First-principles data

DFT (PBEsol) predicts that a (001) film of TiAu2 (about 13 Å thick, with Ag for the outermost Au) has a calculated energy gap of 0.00 eV.
HSE06@PBE gives ordered In₀.₅Al₀.₅N (I-42d) a calculated energy gap of 2.50 eV. When In0.5Al0.5N (alloy, wurtzite, P63mc) is measured, the optical gap is 2.56 eV (film, sputtered on sapphire, degenerate n-type 10^20-10^21 cm-3, Burstein-Moss shifted).
AM05 predicts that HfSnO4 (P2/c) has a calculated energy gap of 3.15 eV.
rev-vdW-DF2 gives a sheet of TaMoO4 (Pm) (2 layers) a calculated energy gap of 0.00 eV.
HSE06@PBE gives Rb2KAsF6 (Fm-3m) a calculated energy gap of 5.95 eV.
WC predicts that a nanosheet of Mo1 S1 Te1 has a calculated energy gap of 1.15 eV.
DFT (PBEsol) gives a (110)-oriented surface of sphalerite (zinc sulfide) (5.7 Å film) a calculated energy gap of 2.29 eV. When bulk ZnS (β, F-43m) is measured, the band gap is 3.6 eV (0 K).
r2SCAN+rVV10 gives Bi1 O3 Ru1 (R3c) a calculated energy gap of 0.00 eV.
r2SCAN meta-GGA gives Cu2 Sc1 Zr1 (P4/mmm) a calculated energy gap of 0.00 eV.
DFT-LDA gives BaCaAl8 (Cmmm) a calculated energy gap of 0.00 eV.
optB88-vdW gives the (10-10) surface of TiPdGe (P-62m) (15.1 Å film) a calculated energy gap of 0.00 eV.
r2SCAN meta-GGA gives a (11-20)-oriented surface of ordered Zr₀.₅Ti₀.₅C (R-3m) (6.4 Å film) a calculated energy gap of 0.00 eV.